Calculated properties

[HSE06] Ni8P [I4/mmm], (110) surface, 10.3 Å film (remark: doubtful): vacuum work function = 4.55 eV
[HSE06] SrPt4Sb4P2 [Cc, no. 9]: computed energy gap = 0.39 eV
[HISS] ScNi8Au3 [R3m, no. 160], point defect V_Au[0] (next to 1 Au, 12 Ni and 3 Sc), 36 atoms per supercell: mean density of states in a window of roughly ±0.4 eV centred on E_F = 0.477 states/eV per atom
[vdW-DF] Ta4Nb3C7 [R-3m], Ti substituting for Ta (site 1 of 2), 25% Ti: mean density of states in a window of roughly ±0.4 eV centred on E_F = 0.341 states/eV per atom
[r2SCAN] In5NP2As2 [Cm, no. 8]: enthalpy of formation = -0.24 eV atom⁻¹
[PBEsol] RuCoGaGe [F-43m, no. 216], point defect Si_Ga, on 1 of 8 sublattice sites: mean density of states in a window of roughly ±0.4 eV centred on E_F = 0.523 states/eV per atom
[PBEsol] FeCoAl2 [P4/mmm], Hg substituting for Al, under +2.25% of biaxial strain in the (001) plane, 12.5% Hg: mean density of states in a window of roughly ±0.4 eV centred on E_F = 0.852 states/eV per atom, degree of spin polarisation around E_F = -41.22 %, cell spin magnetic moment = 3.027 μB, highest spin moment of any atom = 0.792 μB
[r2SCAN] SnPb2Si3C4Ge2 [P1, no. 1]: average bond length from Pb to its 4 closest atoms = 2.584 Å
[rev-vdW-DF2] L12 Pt3In [Pm-3m, no. 221], point defect Hg_In, on 1 of 8 sublattice sites: mean density of states in a window of roughly ±0.4 eV centred on E_F = 0.734 states/eV per atom
[HSE06] RbSrSb [P4/nmm]: computed energy gap = 1.76 eV
[PBEsol] NpSeO5, 2D sheet: electron affinity χ = 5.55 eV
[r2SCAN] La6Ni4N6SbP3 [Amm2]: mean nearest-neighbour (NN) separation for antimony = 2.068 Å
[HSE06] LuScO3 [P63/mmc, no. 194], point defect La_Sc, on 1 of 6 sublattice sites: length of lattice vector a = 3.564 Å, unit cell dimension c = 12.53 Å, mean distance between the dopant and its 5 nearest neighbours = 2.279 Å, relative change in volume per atom = 3.982 %
[r2SCAN] L12 MnPt3 [Pm-3m, no. 221] (remark: doubtful): degree of spin polarisation around E_F = 11.28 %
[r²SCAN+SOC] (010) Hf2TiN surface [Immm, no. 71], 6.1 Å slab: E_surf = 2.02 J/m²
[rVV10] CoC14N2H18O5 [Pm, no. 6], point defect P_O (site 1 of 5), on 1 of 5 sublattice sites: cell spin magnetic moment = 2 μB, highest spin moment of any atom = 1.572 μB